{"compound": "In2Ga2Se3Te", "space_group": "Pm", "system": "2D form, 2-layer-thick film", "method": "HISS", "remark": "doubtful", "IP [eV]": 6.06}
{"compound": "BaGa (11-20)", "space_group": "P63/mmc", "system": "11.2 Å thin film", "method": "DFT (PBEsol)", "near-Fermi-level density of states (DOS, window half-width ≈ 0.2 eV) [states/eV per atom]": 0.946}
{"compound": "EuSnF7", "space_group": "P21", "method": "hybrid DFT (HSE06)", "maximum local spin moment [Bohr magnetons]": 5.918}
{"compound": "Hg2Zn3Se2Te3 (11-20)", "space_group": "R3m", "system": "4.3 Å thin film", "method": "hybrid DFT (HSE06)", "mean NN distance [angstrom]": 2.513, "distance between the top and bottom atomic planes of the slab [angstrom]": 2.647, "closest atom–atom distance [angstrom]": 2.408}
{"compound": "V2OF4", "space_group": "P-1", "system": "neutral oxygen self-interstitial, 28-atom host supercell", "method": "DFT (LDA)", "net magnetic moment of the simulation cell (spin only) [Bohr magnetons]": 14, "maximum local spin moment [Bohr magnetons]": 1.913}
{"compound": "HfZr3Sn2S4Se8", "space_group": "Cm", "method": "MACE-MPA-0+D3(BJ) (machine-learned potential)", "cell volume per atom [Å³/atom]": 23.8}
{"compound": "BeCd3S4 (100)", "space_group": "I-42m", "system": "14.0 Å thin film", "method": "hybrid DFT (HSE06)", "mean NN distance [angstrom]": 2.254, "distance between the top and bottom atomic planes of the slab [angstrom]": 14.19, "closest atom–atom distance [angstrom]": 2.025}
{"compound": "Mg2GaAl2 (100)", "space_group": "P2/m", "system": "13.0 Å thin film", "method": "DFT (r2SCAN)", "near-Fermi-level density of states (DOS, window half-width ≈ 0.2 eV) [states/eV per atom]": 0.381}
{"compound": "LaZr4Se8", "space_group": "R-3m", "system": "tungsten at the zirconium position (site 2 of 2), substituted fraction x = 1/16", "method": "DFT (PBEsol)", "near-Fermi-level density of states (DOS, window half-width ≈ 0.4 eV) [states/eV per atom]": 0.380}
{"compound": "CaPdPtGe2 (100)", "space_group": "P4/nmm", "system": "8.6 Å thin film", "method": "DFT (LDA)", "work function [eV]": 4.09}
{"compound": "Ti2ZnSn (100)", "space_group": "I4/mmm", "system": "4.0 Å thin film", "method": "DFT (PBEsol)", "work function [eV]": 4.07}
{"compound": "PtAgBi2", "space_group": "P-3m1", "system": "(11-20) surface, 8.9 Å film", "method": "r2SCAN+SOC", "surface formation energy [J/m^2]": 0.64}
{"compound": "W2MoSiC4", "space_group": "P3m1", "method": "SevenNet-l3i5 (machine-learned potential)", "enthalpy of formation [eV per atom]": 0.31}
{"compound": "HfZr4Zn (101)", "space_group": "P4/mmm", "system": "12.2 Å thin film", "method": "DFT (PBEsol)", "calculated band gap [eV]": 0.00}
{"compound": "AgSbSe3", "space_group": "C2/m", "system": "neutral Sb vacancy, 30-atom cell, from the pure elements", "method": "DFT (LDA)", "formation enthalpy [eV]": 1.96}
{"compound": "Ta3NbPt5", "space_group": "Imm2", "method": "PET-OMat-S (machine-learned potential)", "B0 [GPa]": 223}